Simulation summary

compound & symmetry & functional & computed smallest valence-to-conduction band gap at the same k-point [eV] \\
\hline
RbIF & I4/mmm & PBEsol & 1.602 \\